a-InGaZnO₄ (cooling rate 3 K/ps), In atom (bonded to 6 O; 3.93 Å from the defect) at an O vacancy holding one H (charge +1; as H on metal; the missing O was bonded to 3 In; nearest metals In at 1.9 Å, In at 2.2 Å, In at 2.3 Å, Ga at 2.9 Å and Ga at 3.5 Å) by r2SCAN meta-GGA (remark: such values missed their lab check, which had only other elements; a learned potential made the glass) → ¹¹⁵In NQCC (C_Q) -137 MHz, quadrupolar asymmetry 0.59